DFT results

r²SCAN predicts that Al substituting for Ni in Ti4NiC2 (Cmcm) (1 in 6) has a density of states within about 0.4 eV of the Fermi level of 0.560 states/eV per atom.
GGA-PBEsol predicts that a neutral O interstitial in Ti6VMoC4 (R3m) (24-atom cell) has a density of states within about 0.4 eV of the Fermi level of 0.671 states/eV per atom.
r²SCAN+D3(BJ)-ATM gives GaCuHfSc (F-43m, no. 216) a density of states within about 0.4 eV of the Fermi level of 0.569 states/eV per atom, a spin polarisation near the Fermi level of 2.41 % and a largest spin moment on one atom of 0.302 μB.
r²SCAN+rVV10 gives Pd10CdNi (C2/m) a density of states within about 0.4 eV of the Fermi level of 1.071 states/eV per atom, a spin polarisation near the Fermi level of -30.23 % and a largest spin moment on one atom of 1.304 μB.
MS-B86bl predicts that HfTi2Se6 (P-31c) has a density of states within about 0.4 eV of the Fermi level of 0.242 states/eV per atom.
OFR2 predicts that Y5Ge3 (P63/mcm, no. 193) has a density of states within about 0.4 eV of the Fermi level of 0.581 states/eV per atom.
HISS predicts that a neutral Ga-site vacancy (VGa) (site 1 of 3) in SnGa4Pd3Ba2 (C222, no. 21) (30-atom cell) has a density of states within about 0.4 eV of the Fermi level of 0.411 states/eV per atom.
AM05 predicts that HfNbCSn (P-3m1) has a density of states within about 0.4 eV of the Fermi level of 0.392 states/eV per atom.
HSE predicts that a neutral Cu-site vacancy (VCu) (next to 3 Al, 6 Cu and 3 Pt) in AlCu3Pt (R3m, no. 160) (35-atom cell) has a density of states within about 0.4 eV of the Fermi level of 0.319 states/eV per atom.
r²SCAN+SOC predicts that Sn-site Y (YSn) in SnNi3 (P63/mmc, no. 194) (1 in 6) has a density of states within about 0.4 eV of the Fermi level of 0.836 states/eV per atom.
HSE gives Sn-site In (InSn) (site 2 of 5) in Sn5Ge7 (Cm, no. 8) (1 in 10) a density of states within about 0.4 eV of the Fermi level of 0.132 states/eV per atom.
HSE gives N-site O (ON) in Zr4BN2 (Cmcm, no. 63) (1 in 12) a density of states within about 0.4 eV of the Fermi level of 0.273 states/eV per atom.
r²SCAN+SOC gives ScAg2In (Fm-3m) a density of states within about 0.4 eV of the Fermi level of 0.368 states/eV per atom.
GGA-PBEsol gives a neutral Ag-on-Au antisite (AgAu) in In2AgAuNi (P3m1, no. 156) (30-atom cell) a density of states within about 0.4 eV of the Fermi level of 0.488 states/eV per atom.
GGA-PBEsol gives Ni15PtCo4 (P4/mmm, no. 123) a density of states within about 0.4 eV of the Fermi level of 1.381 states/eV per atom, a spin polarisation near the Fermi level of -67.70 % and a largest spin moment on one atom of 1.766 μB.
MS-PBEl predicts that a neutral Zr-site vacancy (VZr) in PdTiZr (P4/mmm, no. 123) (54-atom cell) has a density of states within about 0.4 eV of the Fermi level of 0.828 states/eV per atom.
r²SCAN+SOC gives Ag3BiSe4 (I-42m) a density of states within about 0.4 eV of the Fermi level of 0.531 states/eV per atom.
GGA-PBEsol gives a neutral native As interstitial (As_i) in AlGa3N3As (Pm, no. 6) (32-atom cell) a density of states within about 0.4 eV of the Fermi level of 0.104 states/eV per atom.
SOGGA gives GaZnAg6 (P4/mmm, no. 123) a density of states within about 0.4 eV of the Fermi level of 0.295 states/eV per atom.
HISS predicts that a neutral Ti-site vacancy (VTi) (site 1 of 2) in MoNbTi6C4 (R3m, no. 160) (24-atom cell) has a density of states within about 0.4 eV of the Fermi level of 0.415 states/eV per atom.
r²SCAN predicts that Rh2CuSi (Fm-3m) has a density of states within about 0.4 eV of the Fermi level of 0.417 states/eV per atom.
WC predicts that Pd3B (P6322, no. 182) has a density of states within about 0.4 eV of the Fermi level of 0.374 states/eV per atom.
GGA-PBEsol predicts that Pd-site Zn (ZnPd) (next to 8 Ni and 4 Pd) in Ni4Pd3Pt (C2/m, no. 12) (1 in 12) (remark: doubtful: it relaxed to a cell whose proportions differ from the given one's by over 8%) has a density of states within about 0.4 eV of the Fermi level of 1.463 states/eV per atom, a spin polarisation near the Fermi level of -47.31 %, a net spin moment of the cell of 15.23 μB and a largest spin moment on one atom of 0.747 μB.
DFT-LDA gives γ-Al4Cu9 a density of states within about 0.4 eV of the Fermi level of 0.175 states/eV per atom.
GGA-PBEsol gives a neutral S-site vacancy (VS) (next to 1 Sc and 5 Y) in ScY4S5 (I4/mmm, no. 139) (50-atom cell) a density of states within about 0.4 eV of the Fermi level of 0.460 states/eV per atom.
r²SCAN gives Zr4SiC2 (Cmcm) a density of states within about 0.4 eV of the Fermi level of 0.453 states/eV per atom, a shear modulus (Hill average) of 103.0 GPa, a Young's modulus (Hill average) of 256.6 GPa, a Poisson's ratio (Hill average) of 0.246, a longitudinal speed of sound in a polycrystal of 7.071 km/s and a transverse speed of sound in a polycrystal of 4.106 km/s.
HSE predicts that Pd2W3V (P4mm, no. 99) has a density of states within about 0.4 eV of the Fermi level of 0.666 states/eV per atom and an energy of mixing from V2Pd and W2Pd in the P4/nmm structure of 16.97 meV/atom.
r²SCAN predicts that a neutral Cu vacancy in ScCu6O8 (Fm-3m) (30-atom cell) has a density of states within about 0.4 eV of the Fermi level of 0.410 states/eV per atom.
BLYP gives Hf-site Li (LiHf) in rocksalt hafnium mononitride (Fm-3m, no. 225) (6.25% Li) a density of states within about 0.4 eV of the Fermi level of 0.290 states/eV per atom.
HSE gives a neutral S vacancy in Sc4PS4 (I4/m) (36-atom cell) a density of states within about 0.4 eV of the Fermi level of 0.267 states/eV per atom.
r²SCAN+rVV10 predicts that Cr substituting for V in VCo3 (Pm-3m) (1 in 8) has a density of states within about 0.4 eV of the Fermi level of 0.810 states/eV per atom.
GGA-PBEsol predicts that Al3CoMn2 (P4/mmm, no. 123) has a density of states within about 0.4 eV of the Fermi level of 0.523 states/eV per atom, a spin polarisation near the Fermi level of -26.25 % and a largest spin moment on one atom of 2.274 μB.